Calculated properties

Task: estimate the LAK on r2SCAN geometries result for an In atom (bonded to 6 O; 3.42 Å from the defect) at an O vacancy holding two H (charge +2; as one H on metal and a hydroxyl; the missing O was bonded to 2 Ga and 1 Zn; nearest metals Ga at 1.9 Å, Ga at 1.9 Å, Zn at 2.6 Å, In at 3.6 Å and Ga at 3.8 Å) in a-InGaZnO₄ at a low density of 5.24 g/cm³ (remark: such values missed their lab check, which had only other elements; a learned potential made the glass).
Answer: ¹¹⁵In quadrupole coupling C_Q (eQV_zz/h) -342 MHz